formula  space group  system  method  remark  result  experiment
Al$_2$HfO$_6$Sr  Imm2, #44  -  DFT (PBEsol)  -  volume per atom 10.3 Å3/atom  -
Ti5C2N3  I4/mmm  -0.5% biaxial strain in the (110) plane  optB86b-vdW  -  density of states within about 0.2 eV of the Fermi energy 0.336 states/eV per atom  -
InNi$_2$Sb  Pmn2$_1$, #31  -  DFT (PBEsol)  -  distance from Sb to its farthest first-shell neighbor 2.631 Å  -
Ba2TiSnO6  P4/mmm  +2% uniaxial strain along [001]  DFT (r2SCAN)  -  volume per atom 13.6 Å3/atom  -
MoNi  P4/mmm, #123  -  DFT (LDA)  -  volume per atom 12.4 Å3/atom  -
AuMnSb  P4/nmm, #129  on the lattice of LiAuSb  DFT (PBEsol)  -  magnetic moment per atom 1.26 μB/atom  -
CdSSeSn  -  atomically thin sheet  hybrid DFT (HSE06)  doubtful  computed VBM–CBM gap 0.86 eV  -
Li$_5$OSb  F$\bar{4}$3m, #216  on the lattice of Li5BiO  DFT (PBEsol)  -  mean NN distance 2.134 Å; mean Sb-site bond distance (CN = 16) 3.276 Å  -
CoFe  Pmm2, #25  -3% biaxial strain in the (001) plane  MACE-MPA-0 (machine-learned potential)  -  strain energy 27.93 meV atom⁻¹; mean in-plane stress σ$_∥$ (positive = tensile) -13.63 GPa  -
Mg$_3$Ni$_8$Pd  P$\bar{4}$m2, #115  -  SevenNet-l3i5 (machine-learned potential)  -  frequency of the lowest Γ-point optical mode (negative values denote imaginary frequencies) 79.80 cm⁻¹  -
CoLi$_7$Mn$_4$O$_{12}$  C2, #5  +2% biaxial strain in the (001) plane, other dimensions held  PBE0  not the ground state  maximum local spin moment 3.721 μB  -
NbO$_8$Ti$_2$Zr  C222, #21  -  DFT (PBE)  -  maximum local spin moment 0.238 μB  -
rock-salt BrK  Fm$\bar{3}$m, #225  -  DFT (PBEsol)  -  mean high-frequency relative permittivity 2.615; static refractive index n(0) averaged over directions 1.617; birefringence (n$_e$ − n$_o$) 0.000  electronic permittivity = 2.33 (NaCl type), refractive index = 1.5 (infrared window material)
HfTa3Nb2N6  P3m1  -  DFT (PBEsol)  -  density ρ 12.90 g/cc; mean NN distance 2.188 Å; a-axis length 3.115 Å; unit-cell parameter c 15.18 Å; mean Ta-site bond distance (CN = 6) 2.188 Å  -
hexagonal La2O3  P-3m1  +0.75% uniaxial strain along [1-100]  DFT (PBEsol)  -  frequency of the lowest Γ-point optical mode (negative values denote imaginary frequencies) 103.7 cm⁻¹  -
CdHg$_2$Te$_4$Zn  Pmm2, #25  -  SevenNet-0 (machine-learned potential)  -  volume per atom 34.8 Å3/atom  -
B$_7$N$_8$Sc  Cmm2, #35  -  PBE+D3(BJ)  -  volume per atom 9.0 Å3/atom  -
CdLa$_2$S$_4$  Fd$\bar{3}$m, #227  -  DFT (PBE)  doubtful  m$_h$* (harmonic average over directions) 0.823 m_e  -
ordered Hf$_{0.5}$Ti$_{0.5}$S$_2$  P$\bar{3}$m1, #164  -2% biaxial strain in the (0001) plane  rev-vdW-DF2  -  strain energy 9.353 meV atom⁻¹; mean in-plane stress σ$_∥$ (positive = tensile) -3.640 GPa  -
ordered Al$_{0.25}$In$_{0.75}$N  Cm, #8  -  SCAN  -  computed E$_g$ (direct) 0.677 eV  -
BiHfKO$_6$Sr  P4$_2$/mmc, #131  -  DFT (PBEsol)  -  energy relative to the F$\bar{4}$3m ordering 18.40 meV atom⁻¹  -
cubic CsPbBr3  Pm-3m  -  DFT (PBEsol)  doubtful  mean high-frequency relative permittivity 4.272; static refractive index n(0) averaged over directions 2.067  -
Hf$_2$Si$_4$TaZr  Pmm2, #25  -  DFT (PBEsol)  -  formation energy -0.49 eV atom⁻¹  -
In3TeSeS  -  2D form  DFT (PBEsol)  -  conduction band minimum below the vacuum level 4.21 eV  -